Computed values

r²SCAN run on PbCa₂TeO₆ [No. 146] finished: E(VB) − E(VB−1) = 0.78 eV
r2SCAN+rVV10 run on C₄₈H₂₆S₂ [No. 5] finished: E(VB) − E(VB−1) = 0.06 eV
r2SCAN+rVV10 run on CuIn5Te8 [P-42m] finished: E(VB) − E(VB−1) = 0.00 eV
r2SCAN+rVV10 run on GaBr₂ [No. 161] finished: E(VB) − E(VB−1) = 0.10 eV
r²SCAN run on ordered BaHf₀.₅Ti₀.₅N₂ [No. 99] finished: E(VB) − E(VB−1) = 0.00 eV
r²SCAN run on Pb₃P₂O₈ [No. 15] finished: E(VB) − E(VB−1) = 0.14 eV
r²SCAN run on Tl₆Ge₂O₇ [No. 147] finished: E(VB) − E(VB−1) = 0.43 eV
r2SCAN+rVV10 run on Cs₂B₁₂Br₁₂ [No. 148] finished: E(VB) − E(VB−1) = 0.01 eV
r²SCAN run on PrLa₄N₅ [No. 71] finished: E(VB) − E(VB−1) = 0.03 eV
r²SCAN run on NaZnAsO4 [P63] finished: E(VB) − E(VB−1) = 0.00 eV
r²SCAN run on Au₂Rb₄O [No. 139] finished: E(VB) − E(VB−1) = 0.00 eV
r²SCAN run on KNO3 [R3m] finished: E(VB) − E(VB−1) = 1.33 eV
r2SCAN+rVV10 run on C₈H₆MoO₃ [No. 14] finished: E(VB) − E(VB−1) = 0.00 eV
r2SCAN+rVV10 run on C₁₄H₁₈Br₂HgN₂ [No. 2] finished: E(VB) − E(VB−1) = 0.00 eV
r²SCAN run on aluminogermanate sodalite Al₃Li₄Ge₃O₁₂Cl finished: E(VB) − E(VB−1) = 0.00 eV
r²SCAN run on HfRuZn4 [F-43m] finished: E(VB) − E(VB−1) = 1.08 eV